According to transition-state theory on HSE06-D3(BJ)//r²SCAN+rVV10, the reaction N-H* + MoO2Cl2 → N-MoO2Cl* + HCl at a full inhibitor layer of pivalic acid (bound by tBuCOOH + NH2* → C5H9O2* + NH3; 3.4 per nm²) on non-crystalline Si3N4 with 4.3 surface NH2 and 4.3 surface NH per square nanometer (1.16 nm² periodic slab, gas held at 10 Pa) (remark: not checked against measurements; from a constrained structure, not a true saddle; its edge-sharing tetrahedra may be unusually reactive; one patch of a glass that a learned potential made; the slab has a lower form; with estimated vibrations) has a log10 of the rate constant of the reaction from the adsorbed state in s⁻¹ (400 °C) of -13.0.
At the transition-state theory on ωB97M-V//r²SCAN+rVV10 level, the reaction GeCl4 → GeCl3* + Cl* on amorphous Al2O3 surface with an OH density of 7.2 nm⁻² (1.11 nm² periodic slab, gas held at 10 Pa) (remark: r2SCAN+rVV10 missed its lab check on sticking probabilities; a lower path may exist; includes a surface proton's move; one patch of a glass that a learned potential made; the saddle may be that of another motion; the slab has a lower form; with estimated vibrations) shows a log10 of the rate constant of the reaction from the adsorbed state in s⁻¹ (250 °C) of 4.0.
According to transition-state theory on ωB97M-V//r²SCAN+rVV10, the reaction O-H* + Ru(EtCp)2 → O-Ru(EtCp)* + EtCpH (Ru(EtCp)2 = bis(ethylcyclopentadienyl)ruthenium) at a full inhibitor layer of CF3COOH (bound by CF3COOH + OH* → C2O2F3* + H2O; 3.4 per nm²) on amorphous SiO2 surface with an OH density of 4.1 nm⁻² (1.45 nm² periodic slab, gas held at 10 Pa) (remark: not checked against measurements; a higher saddle may lie on the way; crowded by its periodic images; from a constrained structure, not a true saddle; one patch of a glass that a learned potential made; the slab has a lower form; with estimated vibrations) has a log10 of the rate constant of the reaction from the adsorbed state in s⁻¹ (250 °C) of -24.6.
At the transition-state theory on optB88-vdW//r²SCAN+rVV10 level, the reaction [C6H6N]* + AlMe3 → Me* + [C6H6N]AlMe2* (AlMe3 = trimethylaluminium) at a full inhibitor layer of aniline (bound by aniline → C6H6N* + ½ H2; 1.9 per nm²) on pristine Ru(0001) (1.57 nm² periodic slab, gas held at 10 Pa) (remark: not checked against measurements; a higher saddle may lie on the way; from a constrained structure, not a true saddle; with estimated vibrations) shows a log10 of the rate constant of the reaction from the adsorbed state in s⁻¹ (250 °C) of 8.7.
According to transition-state theory on optB88-vdW//r²SCAN+rVV10, the reaction O-H* + Hf(NMe2)4 → O-Hf(NMe2)3* + HNMe2 (Hf(NMe2)4 = tetrakis(dimethylamido)hafnium) at a full inhibitor layer of ethanethiol (bound by EtSH + OH* → C2H5S* + H2O; 3.3 per nm²), less one molecule per cell, on amorphous HfO2 surface with an OH density of 6.7 nm⁻² (1.19 nm² periodic slab, gas held at 10 Pa) (remark: not checked against measurements; an unconfirmed saddle; one patch of a glass that a learned potential made; with estimated vibrations) has a log10 of the rate constant of the reaction from the adsorbed state in s⁻¹ (250 °C) of 10.6, a log10 of the reverse rate constant in s⁻¹ (250 °C) of 11.8 and a log10 of the reaction probability per collision (250 °C) of 0.0.
At the transition-state theory on rev-vdW-DF2//r²SCAN+rVV10 level, the reaction SiH(NMe2)3 → SiH(NMe2)2* + NMe2* (SiH(NMe2)3 = tris(dimethylamino)silane) at a full inhibitor layer of butanethiol (bound by BuSH → C4H9* + S* + ½ H2; 2.7 per nm²) on pristine W(110) (1.48 nm² periodic slab, gas held at 10 Pa) (remark: not checked against measurements; an unconfirmed saddle; the inhibitors move aside, over an unknown barrier; with estimated vibrations) shows a log10 of the rate constant of the reaction from the adsorbed state in s⁻¹ (250 °C) of -12.9.